[r2SCAN] amorphous In2O3, In atom (bonded to 7 O; to 6 O without the defect; 2.66 Å from the defect) at interstitial H (charge +1; as a hydroxyl; nearest metals In at 2.4 Å, In at 2.7 Å, In at 2.7 Å, In at 2.8 Å and In at 2.8 Å) (remark: such values missed their lab check, which had only other elements; a learned potential made the glass): quadrupole coupling C_Q of ¹¹⁵In = 233 MHz, field-gradient asymmetry η = 0.07
[r2SCAN] amorphous InGaZnO4, O atom (neighbours Ga at 1.91 Å (which has 5 O), Zn at 2.01 Å (4 O), In at 2.18 Å (6 O); 2.69 Å from the defect) at an O vacancy with one H 2.7 Å away (charge 0; as H on metal; the missing O was bonded to 1 In, 1 Ga and 1 Zn; the metals nearest to the vacant site are In at 2.0 Å, Zn at 2.1 Å, Zn at 2.3 Å, Zn at 3.1 Å and In at 3.2 Å) (remark: a learned potential made the glass; the structure isn't a minimum in HSE06; it may ionize in a larger cell; this form is never the stable one in HSE06): net s spin on the atom (in its PAW sphere) = 0.010 electrons, net p spin on the atom (in its PAW sphere) = 0.038 electrons
[PBEsol on HSE06 geometries] tetragonal STO [I4/mcm, No. 140], Al–H defect pair (Al_Ti–H_i), charge +1, spin 1/2, about C1 symmetry, nucleus: O with 2 Ti at 1.94 to 1.99 Å and 3 Sr at 2.63 to 2.85 Å, 5.25 Å from the atom with the most spin (remark: some of the distortion may be the host's own): isotropic ¹⁷O hyperfine coupling a = -3.04 MHz, axial ¹⁷O hyperfine coupling b (A∥ = a + 2b) = -5.90 MHz, quadrupole coupling eQVzz/h of ¹⁷O = -0.86 MHz, net spin on the atom (in its Voronoi cell) = 0.038 electrons
[r2SCAN] rutile germania [P42/mnm, No. 136], F–Si defect pair (FO–SiGe), charge +1, atom: F with 2 Ge at 2.01 Å, 1 Si at 2.10 Å and 5 O at 2.42 to 2.58 Å, part of the defect: Bader charge of F (ground state) = -0.80 e
[ωB97X-D3(BJ)] ReF6 + BH3 → ReHF5 + BH2F (gas-phase ligand exchange): transition-state entropy at 298 K and 1 bar (relative to the separated reactants, doublet path, step 2 of 2) = -132.2 J/(mol K), zero-point contribution to the transition-state enthalpy (relative to the separated reactants, doublet path, step 2 of 2) = 15.3 kJ/mol
[r2SCAN] amorphous In-Ga-Zn oxide (In:Ga:Zn = 2:3:1), O atom (bonded to 3 Ga at 1.84 to 1.90 Å), defect-free, quenched sample 7 (remark: such values missed their lab check; a learned potential made the glass): quadrupole coupling C_Q of ¹⁷O = 6.01 MHz, field-gradient asymmetry η = 0.13
[r2SCAN] HZO (HfZrO4) [Pc, No. 7], Sr–Ta defect pair (SrHf–TaHf), chemically ordered alloy, most stable configuration at every charge state (remark: the spin is unsure; the pair may not be bound; not checked against measurements): lowest principal value of the elastic dipole (positive if it expands the crystal) (charge -3, Fermi level at the valence band top) = 12.0 eV, middle principal value of the elastic dipole (positive if it expands the crystal) (charge -3, Fermi level at the valence band top) = 19.9 eV, highest principal value of the elastic dipole (positive if it expands the crystal) (charge -3, Fermi level at the valence band top) = 32.6 eV
[B3LYP-D4/C-PCM] intermediate in the aqueous cleavage of the Sc-N bond of Sc(OH)2(H2O)-NHSc(OH)2(H2O) (a cluster model of ScN) by H2O2 (keeping its O-O bond), 3 further explicit waters, etchant at 1 mol/L, a path on which the metal first binds the new group; at this point: with the bond whole and a new group other than water on the metal: Sc-N distance (bond to the leaving group) = 2.179 Å
[RPBE on rescaled rev-vdW-DF2 geometries] Cl at a subsurface interstitial site of Si-terminated TaSi2(10-12), areal chlorine concentration 1.0 nm⁻², lowest-energy configuration with the atom in the first 2.15 Å below the surface (remark: the same calculation in rev-vdW-DF2 missed its lab check on pure metals; a host atom moved far off its site; metastable, as a structure with a displaced host atom lies over 1 eV lower; reference state: a host atom moved far off its site): energy relative to Cl on the surface = 6.69 eV
[DD-r2SCAN] 4H-silicon carbide [P63mc, No. 186], Ti–N defect pair (Ti_Si–N_i), ground-state structure at each charge state q (remark: the spin is unsure; its two charges lie on unlike sites or axes; not checked against measurements): transition level above valence band (+1/0) = 0.60 eV, pressure coefficient of the transition level's height above the valence band (+1/0) = 7 meV/GPa, pressure coefficient of the transition level's depth below the conduction band (+1/0) = -4 meV/GPa
[r2SCAN-D4/SMD//B3LYP-D4] the aqueous cleavage of the Si-O bond of Si(OH)3-OH by F⁻, 4 further explicit waters, etchant at 1 mol/L, an alternative to the lowest path found, associative path (remark: this method missed its lab check): Gibbs energy barrier at 25 °C (largest rise from the reactants or any minimum reached first) = 63.3 kJ/mol
[HSE06-D3(BJ)//r2SCAN+rVV10] Si(100)-(2×1), with one F on each dimer atom, etch step (*Si)SiF3 + Cl(g) → *Si• + SiClF3(g) (Cl• breaking the last Si-Si back bond; once the site has reacted with 2 F2), 1.18 nm² cell (remark: not checked against measurements; without the halogen atom's spin-orbit coupling): adsorption energy before reaction (negative if bound) = -0.12 eV, reaction energy (from the separated reactants to the separated products) = -2.35 eV
[optB88-vdW//rev-vdW-DF2] elementary step Si2Cl6* → SiCl2SiCl3* + Cl* on the Si termination of NiSi2(111) at 15.6 nm⁻² Ni precoverage, 1.15 nm² of surface per periodic cell (remark: the same calculation in rev-vdW-DF2 missed its lab check on clean surfaces' barriers; the saddle is mainly another motion than the bond's breaking; it binds differently on the clean surface): energy of the transition state less that on the clean surface, both relative to the gas = -0.88 eV
[r2SCAN+rVV10//PBE0-D3(BJ)] gas-phase reaction CH2CCHNH2 → CHCCHNH2 + H (remark: not checked against measurements): reaction enthalpy at 298 K = 341.5 kJ/mol
[PBEsol] layered hexagonal GaN co-doped with 8.33 cat% Be and 8.33 cat% Hf, held flat, zero stress, one Ga40Be4Hf4N48 special quasirandom structure (SQS) (remark: not checked against measurements): lattice constant a = 3.302 Å, lattice constant c = 4.752 Å
[HSE06-D3(BJ)//r2SCAN+rVV10] clean AlN(10-10), etch step *AlCl2 + Cl2(g) → *AlCl2-Cl + Cl (on 1 Al and 1 N), where Cl is shared with Al (Cl2 splitting its Cl-Cl bond; once the site has reacted with 2 Cl2), simulation cell with a 0.93 nm² cross-section parallel to the surface (remark: not checked against measurements; other bonds change too; the product is barely a minimum; the product isn't quite the equation's): reaction energy (from the separated reactants to the product) = -3.23 eV
[RPBE//rev-vdW-DF2] cyclo[CH2CH2CHCHCH](ads) on RuAl(110), Al/Ru-terminated (remark: the same calculation in rev-vdW-DF2 missed its lab check): formation energy (against CH4(g) and H2(g)) = 5.49 eV
[rev-vdW-DF2//r2SCAN+rVV10] (2×1)-reconstructed Ge(100) surface with one OH/H pair on every dimer and all OH on the same side of the row, etch step (*Ge)2(*GeH)Ge(OH) + H2O(g) + H2O(g) → (*Ge)2Ge(OH)2 + *GeH2 + H2O(g) (H2O breaking the Ge-Ge dimer bond, with a second H2O as the proton's relay), at the Ge coordinated before reaction to one O (1.80 Å) and three Ge (2.44, 2.45, 2.51 Å), the 2.51 Å bond breaking, 1.28 nm² cell (remark: r2SCAN+rVV10 missed its lab check on barriers; a higher saddle may lie on the way; the saddle covers only part of the step): activation barrier (from the adsorbed state) = 1.27 eV, transition-state energy (relative to the separated reactants) = -0.05 eV, reverse barrier (from the adsorbed products) = 0.57 eV
[HSE06-D3(BJ)//r2SCAN+rVV10 with a CCSD(T) cluster correction] (101)-oriented alpha-cristobalite SiO2 with a silanol number of 4.9 OH/nm2 (all single silanols), reaction O-SnCl3* + NH3 → O-SnCl2(NH2)* + HCl (co-reactant's ligand exchange; following O-H* + SnCl4 → O-SnCl3* + HCl; the grafted Sn is bonded to one O of the surface), calculated in a cell of 1.63 square nanometers (remark: not checked against measurements): adsorption energy before reaction (negative if bound) = -1.30 eV, reaction energy (from the separated reactants to the separated products) = 0.45 eV, reaction energy (from the separated reactants to the adsorbed products, before desorption) = 0.04 eV, desorption energy of the gaseous product = 0.40 eV
[HSE06 on r2SCAN geometries] In-Ga-Zn oxide (amorphous, 2:1:3 metal atomic ratio), O atom (bonded to 2 In and 2 Zn; 3.54 Å from the defect) at interstitial H (charge +1; as a hydroxyl; nearest metals In at 2.4 Å, Zn at 2.4 Å, Zn at 2.5 Å, Zn at 2.6 Å and Zn at 2.7 Å) (remark: such values missed their lab check; a learned potential made the glass): quadrupole coupling C_Q of ¹⁷O = -2.53 MHz
[LAK on r2SCAN geometries] amorphous Ga-Zn-O with Ga:Zn = 5:1, O atom (bonded to 3 Ga; 3.58 Å from the defect) at an O vacancy holding one H (charge -1; as H on metal; the missing O was bonded to 3 Ga; nearest metals Ga at 1.6 Å, Ga at 1.7 Å, Ga at 2.2 Å, Ga at 3.2 Å and Ga at 3.3 Å) (remark: such values missed their lab check; a learned potential made the glass; metals trap two of the electrons): quadrupole coupling C_Q of ¹⁷O = -4.46 MHz
[RPBE] Mn substituting for Ni at the (011) twin boundary in MnP-type NiSi, 1.51 solute atoms per nm² (remark: not checked against measurements): segregation energy from the same sort of site in bulk NiSi (negative if bound) (most stable site) = -0.08 eV
[PBE0-D3(BJ)/SMD//B3LYP-D4 with no outer waters] reduction half-reaction [TiOCl2(H2O)3] + H⁺ + e⁻ ⇌ [TiCl2(OH)(H2O)3] in aqueous solution (remark: the same calculation in ωB97M-V/SMD missed its lab check; the method's mean absolute error on like measurements is 0.38 V; a structure keeps a stray imaginary mode): standard reduction potential vs SHE = 0.14 V
[rev-vdW-DF2] Si3H8 adsorbed on the Co/Si-terminated (100) surface of CoSi precovered with 3.2 Me-amd per nm², 1.56 nm² cell, Me-amd: N,N'-dimethylacetamidinate (remark: it may split as it lands; the layer has a lower arrangement that the search missed): shortest bond from adsorbate Si to surface Co = 2.30 Å, shortest bond from adsorbate Si to surface Si = 2.73 Å, shortest bond from adsorbate H to surface Co = 1.52 Å, longest Si-H bond length within the adsorbate = 1.76 Å, longest Si-Si bond length within the adsorbate = 2.41 Å
[harmonic transition-state theory on rev-vdW-DF2] Al(C2H5)2I* → Al(C2H5)2* + I* step on the (101) face of Al/Cu-terminated θ-CuAl2 (remark: this method missed its lab check on barriers; no saddle was found on the path): log10 of the backward rate constant in s⁻¹ (300 °C, per site at unit coverages) = 13.1, log10 of the reaction probability per collision from the gas (300 °C) = 0.0
[r2SCAN] HfO2 [P42/nmc], Rh on Hf's site (remark: this charge state isn't settled): Bader charge of the Rh atom (defect charge +7) = 2.04 e, Bader charge of the Rh atom (defect charge +6) = 2.02 e, Bader charge of the Rh atom (defect charge +2) = 1.73 e
[r2SCAN+rVV10] initially bare Au(100), after adsorbing 5.9 H per nm², reaction H(g) → H(surface), 1.34 nm² cell (remark: this method missed its lab check): mean reaction energy (from zero up to this coverage) = -2.35 eV
[r2SCAN] amorphous Ga-Zn-O with Ga:Zn = 1:1, Ga atom (bonded to 4 O; 3.46 Å from the defect) at an O vacancy (charge 0; the missing O was bonded to 2 Ga and 1 Zn; nearest metals Ga at 1.6 Å, Zn at 1.7 Å, Ga at 2.8 Å, Zn at 3.0 Å and Ga at 3.2 Å) (remark: such values missed their lab check; a learned potential made the glass): quadrupole coupling C_Q of ⁷¹Ga = 16.9 MHz, field-gradient asymmetry η = 0.89
[HSE06-D3(BJ) on r2SCAN+rVV10 geometries] halfway point between AbBcBbA BcCaCcB and AbBcBbA CaAbAaC stacking in a parallel bilayer of MoSi2N4, ε_xx = ε_yy = -4%, atomic planes listed from the bottom, A/B/C for anions and a/b/c for cations (remark: not checked against measurements; sensitive to the layer spacing, which this method didn't relax): energy relative to AbBcBbA BcCaCcB stacking = 12.21 meV per unit cell
[LAK with a full core hole on r2SCAN geometries] amorphous Ga-Zn oxide (Ga:Zn = 1:2), O atom (neighbours Zn at 1.88 Å (which has 4 O), Zn at 1.89 Å (3 O), Zn at 1.91 Å (4 O); 3.21 Å from the defect) at an O vacancy (charge 0; the missing O was bonded to 1 Ga and 3 Zn; nearest metals Zn at 1.6 Å, Zn at 1.7 Å, Ga at 1.8 Å, Zn at 2.3 Å and Zn at 3.5 Å), 1 eV broadening, energy scale calibrated to ZnO's measured peak (remark: such values missed their lab check; a learned potential made the glass): onset of the O K-edge absorption (where the cross-section reaches 0.25 Mb) = 531.53 eV, centroid of the O K-edge absorption (over 528 to 548 eV) = 538.62 eV, peak energy of the O K-edge absorption (1st of 4 peaks) = 533.0 eV, peak energy of the O K-edge absorption (2nd of 4 peaks) = 536.4 eV, peak energy of the O K-edge absorption (3rd of 4 peaks) = 539.1 eV, peak energy of the O K-edge absorption (4th of 4 peaks) = 542.3 eV
[ωB97X-D3(BJ)] transition structure for formation of RhCl2I and SiH2ClI via gas-phase ligand exchange of RhCl3 with SiH2I2, on the S = 1 surface: magnitude of the imaginary frequency = 90 cm-1, total Hirshfeld charge on the first reactant's atoms = -0.09 e, net spin population on the first reactant's atoms = 1.88
[r2SCAN on HSE06 geometries] β-gallium(III) oxide [C2/m, No. 12], Be–Ti defect pair (BeGa–TiGa), charge +1, spin 1/2, on the Ga site with 4 O at a mean 1.84 Å and the Ga site with 6 O at a mean 2.00 Å, about Cs symmetry, nucleus: Ga with 6 O at 1.94 to 2.10 Å, 4.18 Å from the atom with the most spin, mean of 2 alike (remark: the isotropic part lacks core polarization; in a test radical the isotropic part was over 25% off the all-electron value): isotropic ⁶⁹Ga hyperfine coupling a = -6.28 MHz, axial ⁶⁹Ga hyperfine coupling b (A∥ = a + 2b) = 0.19 MHz